First-principles data

PBEsol predicts that SnSi2O6 in C222 (remark: doubtful: the cell and its end members may not have kept one structure) has an energy of mixing from SiO2 and SnO2 in the P6422 structure of 1.502 meV/atom.